At the GGA-PBEsol level, a neutral Sc interstitial in ScPdSi [P31m] (27-atom cell) shows an electronic density of states near the Fermi level (within about 0.4 eV) of 0.462 states/eV per atom.
According to HISS, the (010) surface of orthorhombic Ti$_2$NbMo$_3$ [Amm2] (film thickness 8.7 Å) has an electronic density of states near the Fermi level (within about 0.2 eV) of 0.885 states/eV per atom.
At the GGA-PBEsol level, tetragonal WFePt$_2$ [I4/mmm] shows a B$_0$ of 289 GPa.
According to r²SCAN, copper-site nickel in tetragonal SrCuGa$_2$Al [I-4m2] (substituted fraction x = 1/5) has an electronic density of states near the Fermi level (within about 0.4 eV) of 0.390 states/eV per atom.
At the GGA-PBEsol level, a slab cut parallel to the (001) plane of Pd$_2$Ni (film thickness ~12 Å, {110}-oriented with respect to the parent cubic axes, Cu in place of the outermost Pd) shows a net magnetic moment μ of 0.36 Bohr magnetons per atom.
At the r²SCAN level, a neutral phosphorus antisite on the palladium site (11-fold site) in tetragonal ScPd$_7$P$_2$ [I4/mmm] (30-atom simulation cell, with respect to the elemental phases) shows a defect formation enthalpy ΔH$_f$ of 1.82 eV.
At the LDA level, the (110) surface of tetragonal TaCoCuAl [P4mm] (film thickness 9.9 Å) (remark: doubtful: it includes the strain energy of another functional's geometry) shows a specific surface energy of 2.20 J m⁻².
According to r2SCAN+rVV10, Cs2CuAgCrTe4 [Cm] has a heat of formation of -0.62 eV/atom.